Calculated properties

Mg1 Po1 [P6₃mc, #186], type: NiAs by DFT (r2SCAN) → relative energy of the NiAs-type structure 53 meV atom⁻¹
As1 F6 K2 Li1 [Pmmn, #59] by DFT (r2SCAN) → ρ 3.16 g/cm³, E_coh per atom 3.87 eV atom⁻¹
Ti5Co5Sn2C3 [I4/mmm] by DFT (r2SCAN) → cell volume per atom 12 Å^3/atom
Ga2 O5 Pd1 [C2/m, #12] by DFT (r2SCAN) → ρ 5.62 g/cm³, energy above the lowest-energy combination of other phases 11 meV atom⁻¹, E_coh per atom 4.46 eV atom⁻¹
Ba2Cl3F13 [R-3] by DFT (r2SCAN) → magnetic moment per atom 0.0 μ_B/atom
Mg1 Ru1 [C2, #5] by DFT (r2SCAN) → cell volume per atom 16 Å^3/atom
Ba1 Cd1 O2(102) surface [P4/mmm, #123] by DFT (r2SCAN) → surface energy σ 0.6 J m-2
BaSiAs2S6 [P21/c] by DFT (r2SCAN) → ΔEf -0.8 eV atom⁻¹
In1 Ni2 Sb3 [P2₁/m, #11] by r2SCAN+rVV10 → cell volume per atom 21 Å^3/atom
In2 O3 Si1 [Cmc2₁, #36] by r2SCAN+rVV10 → cell volume per atom 18 Å^3/atom
F1 Pb2 Sb1 [R-3m, #166] by r2SCAN+rVV10 → incompressibility 51 GPa
Na1 Nb1 O6 Sr1 V1 [I4₁22, #98] by DFT (r2SCAN) → cell volume per atom 12 Å^3/atom
O2 S1 [Aea2, #41] by derived from diffusion Monte Carlo on cohesion (with LDA's fixed nodes) and from the RPA on formation and cohesion (on r2SCAN's orbitals) → RPA underestimation of the cohesive energy 0.15 eV atom⁻¹
CrRuSbO7 [Pc] by r2SCAN+U+rVV10 → max. atomic moment 2.28 μB, Js 0.28 T, magnitude of the spin polarisation of the Fermi-level density of states 68 %, energy advantage of parallel spin alignment over the best alternative arrangement -24 meV per magnetic atom
Ge2 O6 Ti1 [Pbcn, #60] by r2SCAN+U → ρ 5.61 g/cm³, energy above the lowest-energy combination of other phases 28 meV atom⁻¹
Fe3 Ni2(101) surface [C2/m, #12] by DFT (PBEsol) → surface energy σ 2.7 J m-2